Simulation summary

O4SiZr in I41/amd, no. 141, P_Si center, net spin 0 μB at charge +1 and 1 μB at charge 0 by r²SCAN (remark: one charge is never the lowest (negative U); from an extrapolated curve; such values missed their lab check) → reorganisation energy λ for q = 0, starting at the q = +1 equilibrium geometry 0.34 eV, dimensionless Huang–Rhys coupling constant S for the defect relaxing in charge state 0 from its charge +1 geometry 4.1
wurtzite GaN in P63mc, O on N's site next to S on N's site, net spin 1 μB at charge +1 and 0 μB at charge 0 by HSE (remark: one charge is never the lowest (negative U); the pair isn't bound at some charges; from an extrapolated curve; such values missed their lab check) → reorganisation energy λ for q = 0, starting at the q = +1 equilibrium geometry 0.95 eV